Compound & Space group & Case & experiment & Theory & Result \\
\hline
orthorhombic W$_{2}$Co$_{3}$Al & Cmmm, no. 65 & - & - & DFT (PBEsol) & minimum optical phonon frequency ω$_{min}$ at the Γ point (imaginary modes negative) 69.67 cm-1 \\
CsCdYF6 & P312 & - & - & DFT (PBEsol) & minimum optical phonon frequency ω$_{min}$ at the Γ point (imaginary modes negative) 55.15 cm-1; one-third of the trace of the high-frequency dielectric tensor 2.087; mean long-wavelength refractive index 1.445; optical birefringence (extraordinary minus ordinary) -0.053 \\
rhombohedral GaN & R3m, no. 160 & - & GaN (P63mc): thermal conductivity 2.3 W/(cm K) (bulk), thermal conductivity 200 W/(m K) (single crystal, 1e+18 carriers per cm³, in the basal plane, 298 K, n-type, laser flash) & DFT (PBEsol) & minimum optical phonon frequency ω$_{min}$ at the Γ point (imaginary modes negative) 87.02 cm-1; mean κ$_{lat}$ (T = 300 K) 157.5 W/mK; lattice thermal conductivity κ$_{⊥}$ (normal to c) at 300 K 170.5 W/mK; average lattice thermal conductivity of the isotopically pure crystal at 300 K 209.6 W/mK \\
Cu2SiS3 & Cmc21 & -2% uniaxial strain along [100] & - & DFT (PBEsol) & minimum optical phonon frequency ω$_{min}$ at the Γ point (imaginary modes negative) 68.58 cm-1; one-third of the trace of the high-frequency dielectric tensor 9.178; mean long-wavelength refractive index 3.030 \\
tetragonal Zr$_{4}$PtCu & I422, no. 97 & - & - & MACE-MPA-0 (machine-learned potential) & minimum optical phonon frequency ω$_{min}$ at the Γ point (imaginary modes negative) 85.69 cm-1 \\
rhombohedral GeSi$_{4}$ & R$\bar{3}$m, no. 166 & - & Si0.8Ge0.2 (alloy, Fd-3m): thermal conductivity 9 W/(m K) (298 K, bulk alloy, approximate) & DFT (r2SCAN) & minimum optical phonon frequency ω$_{min}$ at the Γ point (imaginary modes negative) 66.89 cm-1; mean κ$_{lat}$ (T = 300 K) 71.53 W/mK; lattice thermal conductivity κ$_{⊥}$ (normal to c) at 300 K 83.63 W/mK; κ$_{ph}$ ∥ c at 300 K 47.34 W/mK; average lattice thermal conductivity of the isotopically pure crystal at 300 K 81.59 W/mK \\
tetragonal OsO$_{4}$ & I$\bar{4}$2m, no. 121 & at 8 GPa & - & rVV10 & minimum optical phonon frequency ω$_{min}$ at the Γ point (imaginary modes negative) 186.2 cm-1 \\
tetragonal CaAlAs & I4/mmm, no. 139 & - & - & DFT (PBEsol) & minimum optical phonon frequency ω$_{min}$ at the Γ point (imaginary modes negative) 83.49 cm-1 \\
tetragonal RuCuSn & P4/nmm, no. 129 & - & - & hybrid DFT (HSE06) & minimum optical phonon frequency ω$_{min}$ at the Γ point (imaginary modes negative) 66.02 cm-1 \\
tetragonal MgCdSeS & I4$_{1}$md, no. 109 & - & - & PET-MAD-S 1.6 (machine-learned potential) & minimum optical phonon frequency ω$_{min}$ at the Γ point (imaginary modes negative) 60.74 cm-1 \\
cubic Rb$_{2}$CdZnF$_{6}$ & Fm$\bar{3}$m, no. 225 & - & - & PET-MAD-S 1.6 (machine-learned potential) & minimum optical phonon frequency ω$_{min}$ at the Γ point (imaginary modes negative) 71.62 cm-1; mean κ$_{lat}$ (T = 300 K) 1.998 W/mK; average lattice thermal conductivity of the isotopically pure crystal at 300 K 2.004 W/mK \\
Ta2Pt & I4/mcm & - & - & EAM (force field) & minimum optical phonon frequency ω$_{min}$ at the Γ point (imaginary modes negative) 51.55 cm-1 \\
cubic NaLaRuH$_{6}$ & F$\bar{4}$3m, no. 216 & - & - & DFT (PBEsol) & minimum optical phonon frequency ω$_{min}$ at the Γ point (imaginary modes negative) 156.9 cm-1; one-third of the trace of the high-frequency dielectric tensor 5.553; mean long-wavelength refractive index 2.357; optical birefringence (extraordinary minus ordinary) 0.000 \\
tetragonal Ag$_{2}$HgGeS$_{4}$ & I$\bar{4}$2m, no. 121 & -3% biaxial strain in the (001) plane & - & DFT (r2SCAN) & minimum optical phonon frequency ω$_{min}$ at the Γ point (imaginary modes negative) 20.68 cm-1 \\
cubic Ti$_{3}$Ir & Fm$\bar{3}$m, no. 225 & - & - & hybrid DFT (HSE06) & minimum optical phonon frequency ω$_{min}$ at the Γ point (imaginary modes negative) 174.3 cm-1 \\
orthorhombic CaIn$_{2}$O$_{4}$ & Cmcm, no. 63 & +1% biaxial strain in the (100) plane & - & SevenNet-l3i5+D3(BJ) (machine-learned potential) & minimum optical phonon frequency ω$_{min}$ at the Γ point (imaginary modes negative) 49.38 cm-1 \\
tetragonal TiNbAs & P4/nmm, no. 129 & - & - & DFT (PBEsol) & minimum optical phonon frequency ω$_{min}$ at the Γ point (imaginary modes negative) 113.6 cm-1 \\
rhombohedral BaCu$_{2}$Si & R$\bar{3}$m, no. 166 & - & - & MACE-MPA-0 (machine-learned potential) & minimum optical phonon frequency ω$_{min}$ at the Γ point (imaginary modes negative) 61.48 cm-1 \\
LaThN2I & P21/m & at 2 GPa & - & hybrid DFT (HSE06) & minimum optical phonon frequency ω$_{min}$ at the Γ point (imaginary modes negative) 40.64 cm-1 \\
B1 MgSe & - & +3.6% shear strain between [110] and [001] & - & DFT (PBEsol) & minimum optical phonon frequency ω$_{min}$ at the Γ point (imaginary modes negative) 189.4 cm-1; mean κ$_{lat}$ (T = 300 K) 10.48 W/mK; average lattice thermal conductivity of the isotopically pure crystal at 300 K 10.79 W/mK \\
monoclinic W$_{3}$MoS$_{4}$O$_{4}$ & Pm, no. 6 & -2% uniaxial strain along [100] & - & rVV10 & minimum optical phonon frequency ω$_{min}$ at the Γ point (imaginary modes negative) 17.01 cm-1 \\
orthorhombic GaCl & Cmcm, no. 63 & +1.6% uniaxial strain along [001], other dimensions held & - & rVV10 & minimum optical phonon frequency ω$_{min}$ at the Γ point (imaginary modes negative) 51.99 cm-1 \\
orthorhombic MgSiN$_{2}$ & - & - & - & DFT (PBEsol) & minimum optical phonon frequency ω$_{min}$ at the Γ point (imaginary modes negative) 212.1 cm-1; one-third of the trace of the high-frequency dielectric tensor 4.418; mean long-wavelength refractive index 2.102 \\
rhombohedral In$_{4}$GaP$_{3}$Sb$_{2}$ & R3m, no. 160 & +0.8% biaxial strain in the (11-20) plane & - & PET-OMAD-S (machine-learned potential) & minimum optical phonon frequency ω$_{min}$ at the Γ point (imaginary modes negative) 25.54 cm-1 \\
tetragonal TaPt$_{8}$ & I4/mmm, no. 139 & - & - & EAM (force field) & minimum optical phonon frequency ω$_{min}$ at the Γ point (imaginary modes negative) 76.49 cm-1 \\
tetragonal Mo$_{2}$Si & I4/mcm, no. 140 & - & - & DFT-LDA & minimum optical phonon frequency ω$_{min}$ at the Γ point (imaginary modes negative) 148.9 cm-1 \\
monoclinic AlPO$_{4}$ & P2$_{1}$, no. 4 & - & - & hybrid DFT (HSE06) & minimum optical phonon frequency ω$_{min}$ at the Γ point (imaginary modes negative) 26.77 cm-1 \\
trigonal CsKSeF$_{6}$ & P312, no. 149 & - & - & DFT (r2SCAN) & minimum optical phonon frequency ω$_{min}$ at the Γ point (imaginary modes negative) -48.26 cm-1; one-third of the trace of the high-frequency dielectric tensor 2.040; mean long-wavelength refractive index 1.428; optical birefringence (extraordinary minus ordinary) -0.021 \\
rhombohedral La$_{3}$FeBi & R3m, no. 160 & +1% biaxial strain in the (0001) plane & - & hybrid DFT (HSE06) & minimum optical phonon frequency ω$_{min}$ at the Γ point (imaginary modes negative) -84.35 cm-1 \\
cubic IrRhIn$_{2}$ & Fm$\bar{3}$m, no. 225 & - & - & DFT (PBEsol) & minimum optical phonon frequency ω$_{min}$ at the Γ point (imaginary modes negative) 114.9 cm-1 \\
ilmenite-type CaSnO$_{3}$ & - & -2% uniaxial strain along [11-20] & - & DFT (r2SCAN) & minimum optical phonon frequency ω$_{min}$ at the Γ point (imaginary modes negative) 157.7 cm-1 \\
rhombohedral Cd$_{3}$InAlS$_{6}$ & R3m, no. 160 & on the lattice of Zn3InAlS6 & - & PET-OMat-S+D3(BJ) (machine-learned potential) & minimum optical phonon frequency ω$_{min}$ at the Γ point (imaginary modes negative) -37.38 cm-1 \\